| Crystal | Symmetry | Case | Functional | Remark | Result |
|---|---|---|---|---|---|
| CuYGdO<sub>4</sub> | Cmcm | - | HISS | - | theoretical band gap 0.0 eV |
| AgSeO3 | #11 | - | r2SCAN+rVV10 | - | V/N 14 Å3/atom |
| ZrCu2Zn10 | P-1 | Cd substituting for Zn (10-fold site), 1 in 20 | r2SCAN+SOC | doubtful: it includes the strain energy of another functional's geometry | energy of substitution 0.8 eV |
| Ta<sub>2</sub>Ti<sub>3</sub>C<sub>4</sub> | C2/m | (001) surface, 13.0 Å film | DFT-HSE06 | - | theoretical band gap 0.0 eV |
| Zn<sub>3</sub>Cu<sub>2</sub>Nb | P4/mmm | (110) surface, 8.0 Å film | DFT-r2SCAN | - | density of states within about 0.2 eV of the Fermi energy 0.428 states/eV per atom |
| Mg2Ga | P-62m | - | DFT-r2SCAN | - | unit cell dimension a 7.762 Å; c-axis length 3.392 Å |
| AgPtSc | P4/nmm | - | PET-MAD-S 1.6 (machine-learned potential) | - | bulk modulus B 97 GPa |
| TaZrSi | P4/nmm | - | DFT-PBEsol | doubtful | density of states within about 0.2 eV of the Fermi energy 0.398 states/eV per atom |
| Ag<sub>4</sub>Sr<sub>4</sub>Te<sub>3</sub>SBr<sub>4</sub> | I4mm | - | DFT-HSE06 | - | E<sub>f</sub> -1.4 eV per atom |
| V<sub>6</sub>TeSe<sub>3</sub> | Amm2 | - | r2SCAN+D3(BJ) | - | V/N 17 Å3/atom |
| CaCu2Zn3 | P6/mmm | neutral Ca vacancy, 36-atom cell | DFT-HSE06 | - | density of states within about 0.4 eV of the Fermi energy 0.355 states/eV per atom |
| CuC<sub>2</sub>NH<sub>2</sub>Br | P-1 | 2D form, 2 layers | TASK | - | VBM depth below vacuum 4.4 eV |